We ran HISS + transition-state theory with a kT/h prefactor on near-interface O vacancy in SiO$_{2}$/Si(001) (0.0 Å into the Si from interface 1, total charge 0, reaction: Si-Si + HF → Si-F + H-Si) (remark: one path at one site in one model; an end point may not be fully relaxed; more than one step, with one saddle converged; the reactants have a lower arrangement; not checked against measurements) and found that its log10 of the zero-point-corrected forward rate per second (at 125 °C) is -5.7 and its log10 of the zero-point-corrected forward rate per second (at 400 °C) is 2.1.

When V_O defect in the interface region of a-SiO$_{2}$ on a-InGaZnO$_{4}$, interface model 2 (1.3 Å into the amorphous InGaZnO4 from interface 2, total charge +1, reaction: H in the O vacancy → the vacancy + H on a nearby anion) is calculated with HSE06 + transition-state theory with a kT/h prefactor (remark: one path at one site in one model; not checked against measurements), the log10 of the zero-point-corrected forward rate per second (at 125 °C) is -0.8 and the log10 of the zero-point-corrected forward rate per second (at 400 °C) is 5.0.